rhombohedral Ni₂AuSn₄ [R-3m, no. 166]; DFT-r2SCAN; principal EFG component Vzz at the Au site -22.9 ×10²¹ V/m²; η of the EFG at Au 0.00; Au quadrupolar coupling constant CQ (absolute value) 304 MHz; highest nuclear quadrupole resonance frequency of gold 152 MHz
monoclinic GaAl₂Te₃ [C2/m, no. 12]; r2SCAN + SOC; Seebeck coefficient along the most conductive principal axis at 900 K without doping -114 uV/K
BaAu2O2 [I41/amd], 197Au Mössbauer spectrum; DFT-r2SCAN; Mössbauer quadrupole splitting of gold -4.61 mm/s; principal EFG component Vzz at the Au site -39.1 ×10²¹ V/m²; η of the EFG at Au 0.84
triclinic Y₃BiO₇ [P-1, no. 2], substitutional tungsten impurity at the bismuth site, 1a site (0, 0, 0), in equilibrium with the host's decomposition products; r2SCAN with HSE06 band edges; defect formation energy at the valence band maximum (q = +1) -1.42 eV
triclinic Cu₂WO₄ [P-1, no. 2], substitutional niobium impurity at the tungsten site, Wyckoff position 2i (0.35, 0.64, 0.77), at the chemical potential limit that most favours the defect; r2SCAN with HSE06 band edges (remark: further charges may be stable); formation energy (EF = Eg/2) -0.09 eV
CuAlSe₂ (101) covered by MgGeP₂ (101), fit 2; r2SCAN+rVV10 with dielectric-dependent hybrid r2SCAN band edges (remark: this method missed its lab check); valence band offset (film relative to the substrate) -0.13 eV
quartz-structured SiO₂ (0001) covered by Tl (0001); r2SCAN+rVV10; equilibrium interfacial distance d0 3.28 Å
V2Pd6Au [C2/m], 197Au Mössbauer spectrum; DFT-r2SCAN; Mössbauer quadrupole splitting of gold -1.81 mm/s; principal EFG component Vzz at the Au site -16.8 ×10²¹ V/m²; η of the EFG at Au 0.29
tetragonal RhIr₂Ga₃ [P4/mmm, no. 123], 193Ir Mössbauer spectrum; DFT-r2SCAN; Mössbauer quadrupole splitting of iridium -0.17 mm/s; principal EFG component Vzz at the Ir site -1.08 ×10²¹ V/m²; η of the EFG at Ir 0.00
orthorhombic Mg₂Ru₅B₄ [Pbam, no. 55]; DFT-r2SCAN; lowest volume plasmon energy Ep 23.78 eV; spectral extent of optical hyperbolicity 0.00 eV
Tl2TcCl6 [Fm-3m]; r2SCAN + SOC; μ_orb of Tc (spins ∥ c) -0.019 μ_B; orbital magnetic moment of technetium with spins along the a axis -0.018 μ_B
Bi2Te2Se on GaTe; r2SCAN+rVV10 with HSE06 band edges; conduction band offset (top layer relative to the bottom layer) -1.516 eV
orthorhombic Fe₃AuO [Cmcm, no. 63], 197Au Mössbauer spectrum; DFT-r2SCAN; Mössbauer quadrupole splitting of gold -0.55 mm/s; principal EFG component Vzz at the Au site -5.08 ×10²¹ V/m²; η of the EFG at Au 0.38
chalcopyrite CuBSe2 [I-42d], Se vacancy; DD-RSH-CAM (remark: further charges may be stable); (2+/0) defect level above the top of the valence band 0.53 eV; (2+/0) defect level below the bottom of the conduction band 2.12 eV; (0/1-) defect level above the top of the valence band 1.11 eV; (0/1-) defect level below the bottom of the conduction band 1.55 eV; (1-/2-) defect level above the top of the valence band 1.75 eV; (1-/2-) defect level below the bottom of the conduction band 0.91 eV
c-silicon, substitutional hydrogen dopant; DFT-HSE06; ZPL position for electron capture by a center of charge +1 0.79 eV; structural relaxation energy after a defect of charge +1 captures an electron 0.17 eV; avg. phonon energy (e⁻ capture at q = +1) 36 meV; peak emission energy Eem for electron capture at charge +1 (if radiative) 0.62 eV; PL FWHM (300 K, electron capture, initial charge +1) 0.24 eV
zinc silicate-III, interstitial zinc, under the most favorable growth conditions for the defect; r2SCAN with HSE06 band edges (remark: further charges may be stable); formation energy (EF = Eg/2) -0.70 eV
orthorhombic Ni₁₄IrGa [Amm2, no. 38], 193Ir Mössbauer spectrum; DFT-r2SCAN; Mössbauer quadrupole splitting of iridium 0.81 mm/s; principal EFG component Vzz at the Ir site 5.19 ×10²¹ V/m²; η of the EFG at Ir 0.28
orthorhombic Pu₂N₂F₇ [Cmmm, no. 65]; r2SCAN+rVV10; magnetic polarization J 0.54 T
hexagonal Y₃Mg₃Pt₂Cu [P-62m, no. 189]; DFT-r2SCAN; spectral extent of optical hyperbolicity 0.00 eV
monoclinic MgMnP₂O₇ [C2, no. 5]; r2SCAN+U; rms atomic displacement of magnesium per Cartesian direction at 0 K 0.051 Å; rms atomic displacement of manganese per Cartesian direction at 0 K 0.048 Å; rms atomic displacement of phosphorus per Cartesian direction at 0 K 0.039 Å; rms atomic displacement of oxygen per Cartesian direction at 0 K 0.058 Å
monoclinic Ag₂HgGeSeS₃ [Cm, no. 8]; DFT-r2SCAN; RMS atomic displacement (S, a axis, 298 K) 0.144 Å; RMS atomic displacement (S, b axis, 298 K) 0.134 Å; root mean square atomic displacement (S, ∥ c, 298 K) 0.133 Å
monoclinic Cu₂P₇ [C2/m, no. 12], valence-band holes; r2SCAN + SOC (remark: The undoped crystal's own electrons and holes change the coefficient by 10 μV/K or more up to 10¹⁸ per cm³ at 900 K, and the second set's often at heavier doping and lower temperature too. Those values hang on the gap, and on giving electrons and holes the same relaxation time. r2SCAN usually makes a gap too narrow); maximum PF/τ at 600 K 13 ×10¹⁰ W/(m K² s); maximum PF/τ at 900 K 25 ×10¹⁰ W/(m K² s)
tetragonal Cu₂InAlS₄ [I-4, no. 82]; GW (G₀W₀@r2SCAN); calculated minimum direct band gap 2.06 eV; calculated Eg (with SOC) 2.04 eV; calculated minimum direct band gap with spin-orbit coupling 2.04 eV
monoclinic Y₂MgTe₄ [C2/m, no. 12]; HSE06 + SOC; Seebeck coefficient α at 600 K without doping -59 uV/K